First-principles data

| crystal | symmetry | system | method | remark | activation energy of diffusion at a fixed vacancy concentration [eV] |
|---|---|---|---|---|---|
| TaB2 | P6/mmm | Ga migration by the vacancy mechanism, on Ta's site, paired with a vacancy of Ta | PBEsol on r2SCAN geometries | the same calculation in r2SCAN missed its lab check | 4.58 |
| W2C | P-31m, #162 | iron diffusion via vacancies, on W's site, paired with a vacancy of W | optB86b-vdW on r2SCAN geometries | the same calculation in r2SCAN missed its lab check | 2.36 |
| HfC | Fm-3m, #225 | silicon diffusion via vacancies, on Hf's site, paired with a vacancy of Hf | optB86b-vdW on r2SCAN geometries | the same calculation in r2SCAN missed its lab check; a lower path may be missing | 2.19 |
| RuSi | Pm-3m | Cd migration by the vacancy mechanism, on Ru's site, paired with a vacancy of Ru | RPBE on r2SCAN geometries | the same calculation in r2SCAN missed its lab check; may not be converged with the cell's size | 2.99 |
| ZrB2 | P6/mmm, #191 | iridium diffusion via vacancies, on Zr's site, paired with a vacancy of Zr | optB86b-vdW on r2SCAN geometries | the same calculation in r2SCAN missed its lab check; may not be converged with the cell's size | 4.07 |
| MoN | Pnma, #62 | hafnium diffusion via vacancies, on Mo's site, paired with a vacancy of Mo, axes b < c < a | PBEsol on r2SCAN geometries | the same calculation in r2SCAN missed its lab check; the perfect host can distort, which makes this less sure; a structure wasn't relaxed in its final electronic state | 2.92 |
| Mo3Si | Pm-3n | Ca migration by the vacancy mechanism, on Mo's site, paired with a vacancy of Mo | optB86b-vdW on r2SCAN geometries | the same calculation in r2SCAN missed its lab check | 2.51 |
| Ti2N | P42/mnm, #136 | sodium diffusion via vacancies, on Ti's site, paired with a vacancy of Ti | PBEsol on r2SCAN geometries | the same calculation in r2SCAN missed its lab check | 2.01 |
| Ru2Al3 | I4/mmm, #139 | silicon diffusion via vacancies, on Al's site, paired with a vacancy of Al | r2SCAN | this method missed its lab check | 1.17 |
| V2N | P-31m, #162 | iron diffusion via vacancies, on V's site, paired with a vacancy of V | PBEsol on r2SCAN geometries | the same calculation in r2SCAN missed its lab check | 2.12 |
| Al3Sc | Pm-3m, #221 | rhenium diffusion via vacancies, on Al's site, paired with a vacancy of Al | optB86b-vdW on r2SCAN geometries | the same calculation in r2SCAN missed its lab check | 2.25 |
| TiB2 | P6/mmm, #191 | scandium diffusion via vacancies, on Ti's site, paired with a vacancy of Ti | r2SCAN | this method missed its lab check; may not be converged with the cell's size | 6.16 |
| Nb2N | P-31m, #162 | bismuth diffusion via vacancies, on Nb's site, paired with a vacancy of Nb | r2SCAN | this method missed its lab check | 2.53 |
| Mo3Al | Pm-3n | Re migration by the vacancy mechanism, on Mo's site, paired with a vacancy of Mo | r2SCAN | this method missed its lab check; an upper bound | 3.41 |
| Ti2CN | I41/amd, #141 | vacancy-assisted diffusion of substitutional scandium on titanium sites, an ordered alloy | optB86b-vdW on r2SCAN geometries | the same calculation in r2SCAN missed its lab check | 4.50 |
| Ti2AlC | P63/mmc | Ge migration by the vacancy mechanism, on Al's site, paired with a vacancy of Al | r2SCAN | this method missed its lab check | 0.76 |